Simulation summary

Crystal  Case  Method  Remark  Average phonon-defect scattering rate at 2 THz due to the mass difference only [ns⁻¹]  Average phonon-defect scattering rate at 3 THz due to the mass difference only [ns⁻¹]  Average phonon-defect scattering rate at 4 THz due to the mass difference only [ns⁻¹]  Average phonon-defect scattering rate at 6 THz due to the mass difference only [ns⁻¹]  Average phonon-defect scattering rate at 8 THz due to the mass difference only [ns⁻¹]  Average phonon-defect scattering rate at 12 THz due to the mass difference only [ns⁻¹]
4H-silicon carbide  Sb atom occupying a C lattice site, 4H, 1×10²⁰ cm⁻³ neutral defects on hexagonal carbon sites, each with 1 unpaired electron  r2SCAN + T-matrix and Boltzmann transport  this method missed its lab check; leaves out scattering by the defect's spin or reorientation  1.4  12  88  300  78  76